DFT results

| Compound | Symmetry | Theory | Remark | Formation energy [eV/atom] |
|---|---|---|---|---|
| Cu2Au3Sb | Cmmm | DFT-LDA | - | 0.10 |
| Na3AuS2 | R32 | r2SCAN meta-GGA | - | -0.85 |
| Cu2MoO4 | C2/c | BEEF-vdW | doubtful: it includes the strain energy of another functional's geometry | -1.32 |
| CuSbTe3 | Cmc2_1 | r2SCAN meta-GGA | - | -0.06 |
| TaNbCN | Cm | BLYP | doubtful: it includes the strain energy of another functional's geometry | -0.91 |
| Y4Ir7Si6 | Im-3m | PET-OMAD-S (machine-learned potential) | - | -1.07 |
| PbAs2O2F8 | P-1 | HSE06 hybrid DFT | doubtful: it includes the strain energy of another functional's geometry | -1.92 |
| HfTi2V2N5 | R3m | DFT (PBEsol) | - | -1.58 |
| CdZn4SeTe4 | Imm2 | r2SCAN+rVV10 | - | -0.57 |
| CdGaSbSe | R3m | r2SCAN meta-GGA | - | -0.48 |
| MnCo5Ga2 | I4/mmm | PET-OMat-S (machine-learned potential) | - | -0.12 |
| SnZn4Se5 | I-4m2 | PET-MAD-S 1.6 (machine-learned potential) | - | -0.68 |
| Mg2La3YO8 | Amm2 | MACE-MPA-0 (machine-learned potential) | - | -3.28 |
| cesium manganese triiodide (CsMnI3) | Pm-3m | DFT (PBEsol) | - | -1.02 |
| TiNbSb | I4mm | MS0 | - | -0.40 |
| CoAu2AgIn2 | R3m | r2SCAN meta-GGA | - | 0.06 |
| Rb2AgHoF6 | P4/mcc | r2SCAN meta-GGA | doubtful: it includes the strain energy of another functional's geometry | -3.18 |
| PdTa2O6 | P4_2/mnm | DFT-LDA | doubtful: it includes the strain energy of another functional's geometry | -2.59 |
| Hf2Co2Pt | P4/mbm | DFT (PBEsol) | - | -0.61 |
| Au9CuNi2 | Cmmm | HSE06 hybrid DFT | doubtful: it includes the strain energy of another functional's geometry | 0.04 |
| Mg4HfTiO8 | P-1 | r2SCAN-L | doubtful: it includes the strain energy of another functional's geometry | -3.08 |
| BaLaTi2O6 | P4/mmm | SevenNet-l3i5 (machine-learned potential) | - | -3.19 |
| Zr2Si3C2Ge3 | R3m | DFT (PBEsol) | - | 0.20 |
| PuGa3 | Pm-3m | PET-OMat-S (machine-learned potential) | - | -0.42 |